Relaxed structures from a DFT study of the reaction SiH3CH3(g) → SiH3* + CH3* (dissociative adsorption; SiH3 goes to the Ge rest atom and CH3 to the Ge adatom) at an adatom and the nearest rest atom (bare Ge and bare Ge) on clean Ge(111)-2×2 with adatoms

They can include metastable forms and reference structures, such as a clean host or a free molecule. Learned potentials proposed many of the starting structures, and made any amorphous part.

A slab (CGe99H18Si), relaxed in r2SCAN+rVV10 with the first 36 atoms held:
119
Lattice="13.8573 0 0 6.9286 12.0007 0 0 0 30" pbc="T T F"
H 0 0 6
H 6.929 0 6
H 3.464 2 6
H 10.393 2 6
H 6.929 4 6
H 13.857 4 6
H 3.464 6 6
H 10.393 6 6
H 6.929 8.001 6
H 13.857 8.001 6
H 10.393 10.001 6
H 17.322 10.001 6
Ge 0 0 7.54
Ge 6.929 0 7.54
Ge 3.464 2 7.54
Ge 10.393 2 7.54
Ge 6.929 4 7.54
Ge 13.857 4 7.54
Ge 3.464 6 7.54
Ge 10.393 6 7.54
Ge 6.929 8.001 7.54
Ge 13.857 8.001 7.54
Ge 10.393 10.001 7.54
Ge 17.322 10.001 7.54
Ge 2.309 0 8.357
Ge 9.238 0 8.357
Ge 5.774 2 8.357
Ge 12.703 2 8.357
Ge 2.309 4 8.357
Ge 9.238 4 8.357
Ge 5.774 6 8.357
Ge 12.703 6 8.357
Ge 9.238 8.001 8.357
Ge 16.167 8.001 8.357
Ge 5.774 10.001 8.357
Ge 12.703 10.001 8.357
Ge 2.305 0.009 10.807
Ge 5.775 2 10.759
Ge 12.711 2.001 10.807
Ge 2.305 3.993 10.807
Ge 9.234 4.009 10.807
Ge 5.783 6.001 10.807
Ge 12.703 6.001 10.759
Ge 9.234 7.994 10.807
Ge 16.163 8.009 10.807
Ge 5.775 10.001 10.76
Ge 12.712 10.001 10.808
Ge 16.163 11.994 10.807
Ge 4.631 0.02 11.596
Ge 8.061 2 11.596
Ge 4.632 3.98 11.595
Ge 11.56 4.02 11.596
Ge 14.99 6 11.596
Ge 4.631 8.02 11.595
Ge 11.56 7.98 11.595
Ge 8.062 10.001 11.595
Ge 18.489 11.981 11.595
Ge 1.155 2.001 11.669
Ge 8.084 6.001 11.669
Ge 15.013 10.001 11.671
Ge 4.66 0.073 14.046
Ge 7.997 2.002 14.046
Ge 4.662 3.927 14.045
Ge 11.589 4.074 14.047
Ge 14.927 6.002 14.046
Ge 11.591 7.927 14.045
Ge 4.661 8.075 14.045
Ge 7.997 10.003 14.045
Ge 18.519 11.927 14.045
Ge 15.011 2.003 14.145
Ge 8.085 6.003 14.145
Ge 15.013 10.003 14.146
Ge 10.393 1.998 14.476
Ge 3.465 5.999 14.476
Ge 10.391 9.998 14.478
Ge 0.004 0.009 15.001
Ge 3.457 2.001 15
Ge 6.933 4.009 15
Ge 13.86 3.996 15.003
Ge 10.387 6.001 15.004
Ge 6.932 7.996 15.001
Ge 13.862 8.008 15.001
Ge 17.317 10.001 15.003
Ge 13.86 11.996 15.002
Ge 10.391 2.029 16.868
Ge 17.317 6.02 16.866
Ge 10.394 10.025 16.869
Ge 6.844 0.155 17.503
Ge 3.629 2.014 17.5
Ge 6.841 3.867 17.499
Ge 13.773 4.157 17.505
Ge 10.562 6.014 17.506
Ge 13.77 7.866 17.5
Ge 6.843 8.157 17.501
Ge 17.488 10.014 17.503
Ge 20.696 11.863 17.502
Ge 9.293 0.103 18.016
Ge 12.598 2.009 18.028
Ge 9.287 3.924 18.037
Ge 16.22 4.103 18.026
Ge 5.669 6.01 18.025
Ge 16.215 7.924 18.028
Ge 9.291 8.104 18.023
Ge 12.6 10.009 18.03
Ge 9.287 11.924 18.031
Ge 5.77 2.012 18.755
Ge 12.703 6.012 18.764
Ge 19.63 10.008 18.765
Ge 10.391 1.999 19.457
Ge 17.322 6.013 19.457
Ge 10.393 10.008 19.457
H 14.768 9.528 20.166
H 7.558 0.446 20.929
H 16.822 10.438 21.023
Si 15.394 10.181 21.35
C 14.491 11.757 21.775
H 13.451 11.549 22.035
H 15.341 9.215 22.478
H 8.028 0.264 22.622

A slab (CGe99H18Si), relaxed in r2SCAN+rVV10 with the first 36 atoms held:
119
Lattice="13.8573 0 0 6.9286 12.0007 0 0 0 30" pbc="T T F"
H 0 0 6
H 6.929 0 6
H 3.464 2 6
H 10.393 2 6
H 6.929 4 6
H 13.857 4 6
H 3.464 6 6
H 10.393 6 6
H 6.929 8.001 6
H 13.857 8.001 6
H 10.393 10.001 6
H 17.322 10.001 6
Ge 0 0 7.54
Ge 6.929 0 7.54
Ge 3.464 2 7.54
Ge 10.393 2 7.54
Ge 6.929 4 7.54
Ge 13.857 4 7.54
Ge 3.464 6 7.54
Ge 10.393 6 7.54
Ge 6.929 8.001 7.54
Ge 13.857 8.001 7.54
Ge 10.393 10.001 7.54
Ge 17.322 10.001 7.54
Ge 2.309 0 8.357
Ge 9.238 0 8.357
Ge 5.774 2 8.357
Ge 12.703 2 8.357
Ge 2.309 4 8.357
Ge 9.238 4 8.357
Ge 5.774 6 8.357
Ge 12.703 6 8.357
Ge 9.238 8.001 8.357
Ge 16.167 8.001 8.357
Ge 5.774 10.001 8.357
Ge 12.703 10.001 8.357
Ge 2.305 0.008 10.807
Ge 5.773 2 10.76
Ge 12.711 2 10.808
Ge 9.233 4.008 10.807
Ge 16.161 3.993 10.807
Ge 5.782 6.001 10.808
Ge 12.7 6.001 10.76
Ge 9.233 7.994 10.808
Ge 16.161 8.009 10.807
Ge 5.773 10.001 10.76
Ge 12.711 10.001 10.808
Ge 16.162 11.994 10.807
Ge 4.63 0.019 11.598
Ge 8.06 1.999 11.595
Ge 4.63 3.98 11.594
Ge 11.559 4.019 11.597
Ge 14.988 6 11.594
Ge 4.63 8.02 11.596
Ge 11.559 7.981 11.596
Ge 8.06 10.001 11.597
Ge 18.488 11.98 11.597
Ge 1.155 1.999 11.67
Ge 8.084 6.001 11.669
Ge 15.012 10.001 11.67
Ge 4.66 0.074 14.049
Ge 7.998 2 14.045
Ge 4.66 3.926 14.044
Ge 11.588 4.074 14.047
Ge 14.925 6.002 14.044
Ge 11.59 7.927 14.046
Ge 18.517 8.076 14.047
Ge 7.998 10.003 14.048
Ge 18.519 11.927 14.048
Ge 1.154 2 14.145
Ge 8.085 6.003 14.145
Ge 15.012 10.004 14.145
Ge 10.393 1.998 14.478
Ge 3.464 5.999 14.47
Ge 10.393 9.998 14.479
Ge 0.003 0.007 15.006
Ge 3.456 2 15.003
Ge 6.932 4.007 14.994
Ge 13.86 3.994 14.999
Ge 10.387 6.001 15.004
Ge 6.932 7.995 15.001
Ge 13.861 8.009 15
Ge 17.313 10.001 15.004
Ge 13.86 11.996 15.004
Ge 10.381 2.018 16.869
Ge 17.299 6.02 16.86
Ge 10.378 10.016 16.871
Ge 6.84 0.152 17.508
Ge 3.63 2.011 17.506
Ge 6.835 3.864 17.491
Ge 13.769 4.153 17.5
Ge 10.561 6.011 17.505
Ge 13.764 7.863 17.501
Ge 6.841 8.151 17.504
Ge 17.486 10.011 17.508
Ge 20.693 11.864 17.51
Ge 9.288 0.101 18.031
Ge 12.59 2.01 18.027
Ge 9.283 3.924 18.026
Ge 16.215 4.1 18.026
Ge 5.654 6.006 18.004
Ge 16.21 7.92 18.034
Ge 9.287 8.095 18.033
Ge 12.59 10.006 18.026
Ge 9.285 11.92 18.036
Ge 5.774 2.011 18.761
Ge 12.705 6.005 18.763
Ge 19.629 10.002 18.764
Ge 10.386 2.016 19.463
Ge 3.467 6.004 19.452
Ge 10.392 10.002 19.462
H 7.289 4.88 20.535
H 10.132 6.033 20.641
H 7.171 6.584 20.997
C 7.488 5.595 21.337
Si 9.299 5.596 21.793
H 9.745 4.235 22.192
H 6.866 5.316 22.19
H 9.557 6.524 22.925

A slab (CGe99H18Si), relaxed in r2SCAN+rVV10 with the first 36 atoms held:
119
Lattice="13.8573 0 0 6.9286 12.0007 0 0 0 30" pbc="T T F"
H 0 0 6
H 6.929 0 6
H 3.464 2 6
H 10.393 2 6
H 6.929 4 6
H 13.857 4 6
H 3.464 6 6
H 10.393 6 6
H 6.929 8.001 6
H 13.857 8.001 6
H 10.393 10.001 6
H 17.322 10.001 6
Ge 0 0 7.54
Ge 6.929 0 7.54
Ge 3.464 2 7.54
Ge 10.393 2 7.54
Ge 6.929 4 7.54
Ge 13.857 4 7.54
Ge 3.464 6 7.54
Ge 10.393 6 7.54
Ge 6.929 8.001 7.54
Ge 13.857 8.001 7.54
Ge 10.393 10.001 7.54
Ge 17.322 10.001 7.54
Ge 2.309 0 8.357
Ge 9.238 0 8.357
Ge 5.774 2 8.357
Ge 12.703 2 8.357
Ge 2.309 4 8.357
Ge 9.238 4 8.357
Ge 5.774 6 8.357
Ge 12.703 6 8.357
Ge 9.238 8.001 8.357
Ge 16.167 8.001 8.357
Ge 5.774 10.001 8.357
Ge 12.703 10.001 8.357
Ge 2.305 0.009 10.807
Ge 5.774 2 10.76
Ge 12.711 2.001 10.808
Ge 2.305 3.993 10.807
Ge 9.233 4.009 10.807
Ge 5.783 6.001 10.808
Ge 12.702 6.001 10.76
Ge 9.233 7.993 10.808
Ge 16.162 8.009 10.807
Ge 5.774 10.001 10.76
Ge 12.711 10.001 10.808
Ge 16.162 11.994 10.807
Ge 4.63 0.02 11.596
Ge 8.061 2 11.596
Ge 4.63 3.98 11.595
Ge 11.559 4.02 11.596
Ge 14.989 6 11.596
Ge 4.63 8.02 11.595
Ge 11.559 7.98 11.595
Ge 8.061 10.001 11.596
Ge 18.488 11.98 11.595
Ge 1.155 2 11.669
Ge 8.084 6 11.67
Ge 15.012 10.001 11.669
Ge 4.661 0.076 14.047
Ge 7.998 2.003 14.047
Ge 4.662 3.926 14.045
Ge 11.589 4.076 14.048
Ge 14.928 6.002 14.047
Ge 11.591 7.927 14.046
Ge 18.518 8.076 14.045
Ge 7.998 10.003 14.046
Ge 18.519 11.927 14.046
Ge 15.011 2.002 14.145
Ge 8.082 6.002 14.145
Ge 15.012 10.003 14.144
Ge 10.394 1.998 14.475
Ge 3.468 5.999 14.474
Ge 10.395 10 14.475
Ge 0.004 0.007 15.003
Ge 3.456 2.001 15.002
Ge 6.931 4.007 15.003
Ge 13.861 3.995 15.001
Ge 10.385 6.002 15.003
Ge 6.931 7.996 14.998
Ge 13.862 8.008 15.001
Ge 17.314 10.001 15.002
Ge 13.861 11.995 15.001
Ge 10.384 2.016 16.867
Ge 17.303 6.016 16.864
Ge 10.382 10.017 16.866
Ge 6.84 0.152 17.504
Ge 3.63 2.011 17.503
Ge 6.834 3.863 17.504
Ge 13.768 4.151 17.504
Ge 10.558 6.011 17.505
Ge 13.766 7.865 17.501
Ge 6.84 8.15 17.496
Ge 17.488 10.009 17.505
Ge 20.692 11.862 17.505
Ge 9.288 0.096 18.024
Ge 12.59 2.006 18.029
Ge 9.281 3.917 18.023
Ge 16.215 4.099 18.027
Ge 5.66 6.007 18.02
Ge 16.212 7.919 18.032
Ge 9.285 8.098 18.026
Ge 12.591 10.007 18.024
Ge 9.284 11.921 18.027
Ge 5.771 2.005 18.763
Ge 12.703 6.008 18.757
Ge 5.774 9.999 18.761
Ge 10.382 2.004 19.459
Ge 3.466 6.005 19.457
Ge 10.388 10.007 19.458
H 7.94 6.355 19.963
H 10.485 5.004 20.985
H 7.511 4.392 21.274
Si 8.142 5.739 21.305
C 9.964 5.643 21.701
H 10.422 6.634 21.652
H 7.421 6.577 22.298
H 10.132 5.239 22.701
